Computed values

DFT-PBEsol predicts that an interstitial tungsten atom at a ⟨100⟩-type edge dislocation in W [Im-3m, No. 229] (Burgers vector ⟨100⟩, line along ⟨011⟩, glide plane (011), one defect per 8.9 Å of line) (remark: the same calculation in r2SCAN missed its lab check; may not be converged with the cell's size) has a segregation energy to the dislocation, sign chosen so that positive means attraction of 11.15 eV.

r2SCAN+rVV10 predicts that the band of the rock of CH3 bonded to C (mixed with the rock of CH2 bonded to C and N; the lower in wavenumber of 2 such; 2 modes per cell) at the reacting site after the step N-H* + Hf(NEtMe)4 → N-Hf(NEtMe)3* + HNEtMe on AlN(10-10) fully covered with Al–NH2 and N–H groups (one adsorbate per top-layer Al or N) (0.9 nm² cell) (remark: not checked against measurements; noisy force constants; the product may have lower forms) has an infrared intensity I⊥ (per cell, field perpendicular to the surface plane) of 2.0 km/mol.

r2SCAN+rVV10 gives Hf0.5Zr0.5O2 + 3.12 at.% Sr (cation basis), orthorhombic Pbca, antipolar, with 1.56% of O sites empty to balance the dopant charge (clamped to the polar phase's (111) plane at +1% biaxial strain, in its own lowest orientation, one quasi-random Zr16Hf15SrO63 cell) a crystal volume per cation-sublattice site of 34.11 Å³ and a mean in-plane stress (tensile positive) of 4.5 GPa.

CCSD(T)//ωB97X-D3(BJ) predicts that gaseous BCl2(OPh) (name: dichloro(phenoxy)borane) (remark: not checked against measurements) has a VIE of 9.39 eV, an adiabatic IE of 8.93 eV, an adiabatic electron affinity of 0.11 eV and an anion vertical electron detachment energy (VEDE) of 1.63 eV.

ωB97X-D3(BJ) gives the transition state of the gas-phase oxidative addition Ru(tmm)(CO)2 + H2S → RuH(tmm)(SH)(CO)2 (triplet path; tmm: trimethylenemethane) a S-H distance (breaking bond) of 1.70 Å, a Mayer bond order of the breaking S–H bond of 0.44, a r(Ru–S) for the bond being formed of 2.38 Å, a Mayer bond order of the incipient Ru···S bond of 0.70, a r(Ru–H) for the bond being formed of 1.70 Å and a Mayer bond order of the incipient Ru···H bond of 0.48.

rev-vdW-DF2 predicts that SiH3SiH2 on Ir(111) precovered with C5HF6O2 (hfac) at 1.9 per nm² (1.61 nm² cell, hfac: hexafluoroacetylacetonate) (remark: an adsorbed state may be short-lived; only a state on top of the layer, and a chemisorbed one may have been missed) has a Si–H bond length in the adsorbate of 1.49 Å and a d_Si–Si of the adsorbed species of 2.32 Å.

HSE06 at r2SCAN's lattice predicts that the point defect Be_{Si} in 4H-SiC [P63mc, No. 186] (4H polytype, charge -1, Cs symmetry) has an average distance between the defect Be atom and 3 neighboring C atoms of 1.827 Å.

PBEsol ΔSCF on r2SCAN+rVV10 geometries gives a C atom (bonded to H, 2 C and Ru; one of 6 alike) of intact adsorbed Ru(EtCp)2 on clean, distorted cubic TaN(100) surface (coverage 0.65 per nm²) (remark: not checked against measurements; the thin slab distorts; the surface is metastable, as it has a lower form; a lower magnetic state wasn't used; partly dissociated, with a bond stretched by over 18%; the slab is probably too thin, so it may be 0.4 eV off; a bond of the surface opens; a charge-transfer final state, so the main line may lie higher) a core-level C 1s binding-energy shift (relative to C bonded to H, 2 C and Ru in gaseous Ru(EtCp)2, a mean over 6 such atoms, after adding the adsorbate-free surface's work function) of -1.85 eV.

harmonic transition-state theory on RPBE//rev-vdW-DF2 gives the reaction WOCl4* → WCl4* + O* on Si-terminated tetragonal WSi2(112) precovered with 14.5 Si per nm² (1.24 nm² cell) (remark: the surface itself rearranges; an adsorbed state may be short-lived; the layer rearranges into a lower form than its reference; the barrier may be too high, as the path starts above the reactants' lowest state; the saddle has no imaginary mode on a rigid slab; the search may have missed a lower arrangement of the layer; further bonds break past the saddle) a log10 of the backward rate constant in site⁻¹ s⁻¹ at 300 °C and unit coverages of -3.9.

rev-vdW-DF2 gives the dissociation of adsorbed HCOOH into HCOO* and H* on Ru(10-15) bearing 1.2 2,4-dimethylpentadienyl per nm² (1.69 nm² cell, dmpd: 2,4-dimethylpentadienyl) (remark: this method missed its lab check on clean surfaces' barriers; the clean surface's cell may differ in width) a ΔEa,app (covered − clean), with gas-phase reference states of -0.05 eV.

r2SCAN+rVV10 gives the reaction 1/2 O2(g) → O(surface) on (010)-oriented NiSi (Pnma axes, b shortest) with 0.9 oxygen atoms per square nanometer adsorbed on its previously bare surface (1.13 nm² cell) (remark: not checked against measurements; a rebuilt layer, which a real surface needn't reach; the starting surface has a lower form) an average ΔE of reaction over the coverage range from zero to the present coverage of -3.77 eV.

ωB97M-V//r2SCAN+rVV10 gives the ligand transfer F* + Sn(acac)2 → acac* + SnF(acac), which hands acac to a top Mg atom (originally bonded to 5 F) on (110) surface of MgF2 (1.58 nm² cell) (remark: r2SCAN+rVV10 missed its lab check on barriers; a lower path may exist; crowded by its periodic images; the saddle may be that of another motion) an Ea from an intermediate of 0.90 eV, an energy of the transition state relative to the isolated reactants of -0.96 eV and an activation energy of the reverse reaction, measured from an intermediate of 0.45 eV.